Calculated properties

Task: estimate the r2SCAN on HSE06 geometries result for a substitutional nickel impurity at the hafnium site (Ni_{Hf}) in hafnon (HfSiO4) (charge -1, spin 3/2, about Cs symmetry, nucleus: O with 1 Si at 1.63 Å, 1 Ni at 2.10 Å and 1 Hf at 2.21 Å, 2.1 Å from the atom with the most spin, mean of 2 alike) (remark: the sign means little, as η is near 1).
Answer: oxygen-17 quadrupole coupling constant (QCC) -4.08 MHz